Simulation summary

| compound | space group | system | theory | remark | result | experiment |
|---|---|---|---|---|---|---|
| FeCo4Ga5 | P4/mmm | - | PBEsol | - | C13 156.6 GPa; C33 290.6 GPa; C44 124.5 GPa; maximum local spin moment 0.202 μB; Voigt-Reuss-Hill Poisson ratio ν_VRH 0.299; polycrystalline longitudinal sound velocity 5.931 km/s | - |
| tetragonal SrCo₂Ga₂ | I4/mmm, no. 139 | (100)-oriented surface, d_slab = 4.1 Å | PBEsol | - | DOS within ~0.2 eV of EF 1.020 states/eV per atom; maximum local spin moment 1.075 μB | - |
| monoclinic W₂P₃ | C2/m, no. 12 | - | vdW-DF | doubtful: it includes the strain energy of another functional's geometry | E_f -0.3 eV per atom | - |
| monoclinic Hf₂NiGe₂ | C2/m, no. 12 | (010)-oriented surface, d_slab = 3.9 Å | HSE06 | - | calculated energy gap 0.0 eV | - |
| rhombohedral IrPt | R3̄m, no. 166 | (101̄1)-oriented surface, d_slab = 7.1 Å | r2SCAN | - | average nearest-neighbor distance ⟨dNN⟩ 2.660 angstrom; film thickness t from the outermost nuclear positions 6.361 angstrom; minimum distance between any two atoms 2.621 angstrom | - |
| orthorhombic Y₂SSe₂ | Cmcm, no. 63 | Va_Y (q = 0) center (6-fold site), 30-site supercell, all Δμ = 0 relative to the elemental phases | r2SCAN+D3(BJ) | doubtful: the cell, or its vacuum, may be too small for this result | defect formation enthalpy ΔHf 7.8 eV | - |
| tetragonal Sr₂TiPtO₆ | I4/m, no. 87 | (100)-oriented surface, d_slab = 11.0 Å | HSE06 | - | specific surface energy 1.3 J m⁻² | - |
| tetragonal Fe₂PtNiN | P4/mmm, no. 123 | Pd_Ni center, 1 out of 6 | PBEsol | - | DOS within ~0.4 eV of EF 0.826 states/eV per atom; spin polarisation in the vicinity of the Fermi level -52.37 %; total spin magnetic moment of the cell 36.38 μB; maximum local spin moment 2.458 μB | - |
| monoclinic H₂Cu₃O₂F₄ | P2₁/c, no. 14 | Va_Cu (q = 0) center (site 2 of 2), 44-site supercell, all Δμ = 0 relative to the elemental phases | HSE06 | not the ground state; doubtful: it includes the strain energy of another functional's geometry | defect formation enthalpy ΔHf 5.2 eV | - |
| orthorhombic CaMgGe | Pnma, no. 62 | (100)-oriented surface, d_slab = 14.8 Å | HSE06 | - | average nearest-neighbor distance ⟨dNN⟩ 2.860 angstrom; film thickness t from the outermost nuclear positions 14.23 angstrom; minimum distance between any two atoms 2.690 angstrom | - |
| cubic MnCo₂Al | Fm3̄m, no. 225 | - | r2SCAN | - | net magnetization 1.0 μB per atom | saturation moment per atom = 1 μB |
| trigonal CoPtCu₄ | P3̄m1, no. 164 | - | BEEF-vdW | - | calculated energy gap 0.0 eV | - |
| monoclinic MnRhCl₆ | C2, no. 5 | - | rev-vdW-DF2 | - | net magnetization 0.5 μB per atom | - |
| MgCdZn2Te4 | P3m1 | Bi substituting for Te (next to 4 Zn), 1 in 16 | HSE06 | doubtful: a missing or small moment may come from starting with too little spin, or none | calculated maximum bandgap in the neighbourhood of the Fermi energy 1.515 eV; total spin magnetic moment of the cell 0.000 μB; maximum local spin moment 0.000 μB | - |
| SrAgBi | P4/nmm | - | TASK | - | calculated Eg^dir 0.291 eV | - |
| monoclinic Ba₂Cu₃AuP₈ | C2, no. 5 | - | PBEsol | - | E_f -0.3 eV per atom | - |